Computed values

compound	symmetry	system	theory	remark	highest phonon wavenumber at q = 0 (without LO–TO splitting) [cm^-1]
ZrPtNi4	F-43m	at 2.5 GPa	DFT-PBEsol	without LO-TO splitting	395
ordered CsCl0.2I0.8	Immm, orthorhombic	fixed Rb5ClI4 cell	DFT (r2SCAN)	without LO-TO splitting	146
Mg3ZrIr4 intermetallic	Im-3m, cubic	-	PET-OMat-S (machine-learned potential)	without LO-TO splitting	327
Mg2Al2Te4Se	P-3m1, trigonal	+1% strain along [1-100], no Poisson relaxation	r2SCAN+D3(BJ)	without LO-TO splitting	415